Calculated properties

Q: What does BEEF-vdW give for trigonal InBiCl6 [P312, trigonal]?
A: The formation enthalpy is -1.19 eV atom⁻¹.

Task: estimate the PET-OMat-S (machine-learned potential) result for β-divanadium nitride [P-31m, trigonal].
Answer: formation enthalpy -1.01 eV atom⁻¹
In the lab, V2N (P-31m) shows a formation enthalpy of -264.5 kJ/mol, or -0.9138 eV/atom (298 K).

Q: What does RPA@r²SCAN give for monoclinic MgAl2HfN4 [P2/m, monoclinic]?
A: The formation enthalpy is -1.44 eV atom⁻¹.

Task: estimate the SG4 result for Sc2AuIn [P4/mmm].
Answer: formation enthalpy -0.65 eV atom⁻¹

Q: What does HSE06 hybrid DFT give for tetragonal CdSn3Se4 [P4/mmm, tetragonal]?
A: The formation enthalpy is -0.43 eV atom⁻¹.

Q: What does DFT (PBEsol) give for In3Ga2PAs4 [Imm2]?
A: The formation enthalpy is -0.23 eV atom⁻¹.

Task: estimate the PET-OMAD-S (machine-learned potential) result for tetragonal ZrSi2C3 [I-4m2, tetragonal].
Answer: formation enthalpy -0.03 eV atom⁻¹

Task: estimate the SCAN+rVV10 result for rhombohedral Al7P5As2 [R3m, rhombohedral] (remark: doubtful: it includes the strain energy of another functional's geometry).
Answer: formation enthalpy -0.69 eV atom⁻¹

Q: What does r²SCAN+rVV10 give for TiIrGe [P-6m2]?
A: The formation enthalpy is -0.76 eV atom⁻¹.

Task: estimate the rVV10 result for rhombohedral CaAgSeCl [R-3m, rhombohedral].
Answer: formation enthalpy -1.49 eV atom⁻¹

Task: estimate the DFT (PBEsol) result for tetragonal Zn2SnGeN4 [I-4, tetragonal].
Answer: formation enthalpy -0.17 eV atom⁻¹

Task: estimate the r2SCAN meta-GGA result for trigonal BeZn5S4Se2 [P3m1, trigonal].
Answer: formation enthalpy -0.95 eV atom⁻¹

Q: What does PET-OMAD-S (machine-learned potential) give for LiSnAs [R-3m]?
A: The formation enthalpy is -0.38 eV atom⁻¹.

Task: estimate the SevenNet-l3i5 (machine-learned potential) result for hexagonal ZrOsSn [P-62m, hexagonal].
Answer: formation enthalpy -0.25 eV atom⁻¹

Q: What does DFT (PBEsol) give for trigonal IrRuCu2Al4 [P3m1, trigonal]?
A: The formation enthalpy is -0.38 eV atom⁻¹.

Q: What does DFT (PBEsol) give for trigonal Pt2CuGa2 [P-3m1, trigonal]?
A: The formation enthalpy is -0.46 eV atom⁻¹.

Q: What does DFT-LDA give for tetragonal CaZn2SiAs [I4mm, tetragonal]?
A: The formation enthalpy is -0.38 eV atom⁻¹.

Task: estimate the N12 result for orthorhombic NbW2Si6 [C222, orthorhombic].
Answer: formation enthalpy -0.64 eV atom⁻¹

Q: What does r2SCAN meta-GGA give for rhombohedral Ba2PdGe [R3m, rhombohedral]?
A: The formation enthalpy is -0.67 eV atom⁻¹.

Task: estimate the DFT (PBEsol) result for tetragonal ordered CdS0.75Se0.25 [I4/mmm, tetragonal].
Answer: formation enthalpy -0.53 eV atom⁻¹

Q: What does HSE06 hybrid DFT give for tetragonal Ti4RhPd [P4/mmm, tetragonal]?
A: The formation enthalpy is -0.64 eV atom⁻¹.

Q: What does HSE06 hybrid DFT give for orthorhombic ZrTaW2Si2 [Fmm2, orthorhombic]?
A: The formation enthalpy is -0.39 eV atom⁻¹.

Task: estimate the r2SCAN meta-GGA result for orthorhombic Na4Li2PSb [Amm2, orthorhombic].
Answer: formation enthalpy -0.53 eV atom⁻¹

Task: estimate the TM result for tetragonal BaCu2O2 [I41/amd, tetragonal] (remark: doubtful: it includes the strain energy of another functional's geometry).
Answer: formation enthalpy -1.34 eV atom⁻¹